Calculated properties

We ran DFT (PBEsol) on HgPbSn2S3Se (space group Pm) and found that its minimum optical phonon frequency ω_min at the Γ point (imaginary modes negative) is 35.10 1/cm.